{"formula": "Ti3AlO", "sg": "Cmcm", "xc": "hybrid DFT (HSE06)", "theoretical band gap [eV]": 0.00}
{"formula": "Cu4Cd2Si2Te3S5", "sg": "Pm", "xc": "HSE12s", "theoretical band gap [eV]": 1.20}
{"formula": "HgZnSSe", "sg": "Cm", "xc": "DFT (r2SCAN)", "theoretical band gap [eV]": 0.60}
{"formula": "Ti5NbTa2C6", "sg": "Amm2, #38", "xc": "DFT-PBEsol", "theoretical band gap [eV]": 0.00}
{"formula": "Ta2Mo3S10", "sg": "Cm, #8", "case": "two-dimensional structure, 1 layer", "xc": "HSE06+D3(BJ)", "theoretical band gap [eV]": 0.00}
{"formula": "Sc2HfZr3Zn6", "sg": "I4mm, #107", "xc": "hybrid DFT (HSE06)", "theoretical band gap [eV]": 0.00}
{"formula": "Zr4Co3RuSi4", "sg": "P-1, #2", "xc": "DFT-PBEsol", "remark": "doubtful: it relaxed to a cell whose proportions differ from the given one's by over 8%", "theoretical band gap [eV]": 0.00}
{"formula": "NaBC", "sg": "P6_3/mmc, #194", "case": "(11-20) surface plane, 8.4 Å film", "xc": "hybrid DFT (HSE06)", "theoretical band gap [eV]": 1.88}
{"formula": "CaZnGa3", "sg": "I4mm, #107", "xc": "hybrid DFT (HSE06)", "theoretical band gap [eV]": 0.00}
{"formula": "GaGeSe", "sg": "R-3m, #166", "case": "two-dimensional structure, 2 layers", "xc": "SCAN+rVV10", "theoretical band gap [eV]": 0.73}
{"formula": "VCu3Ru5", "sg": "Imm2", "xc": "HSE03", "theoretical band gap [eV]": 0.00}
{"formula": "TaSe2", "sg": "C2/m", "xc": "HSE12", "theoretical band gap [eV]": 0.00, "observed": "TaSe2 (phase not stated): band gap = 0 eV (a metal, no gap)"}
{"formula": "Ni5Al", "case": "(010) thin film, about 11 Å thick ({110} on the underlying cubic axes)", "xc": "hybrid DFT (HSE06)", "theoretical band gap [eV]": 0.00}
{"formula": "PdNi2P", "sg": "Cmcm", "case": "(010) surface, 8.3 Å film", "xc": "MVS", "theoretical band gap [eV]": 0.00}
{"formula": "Rh2In2Sn", "sg": "P-3m1, #164", "xc": "HISS+SOC", "theoretical band gap [eV]": 0.00}
{"formula": "β-caesium tin bromide", "xc": "hybrid DFT (HSE06)", "theoretical band gap [eV]": 1.18}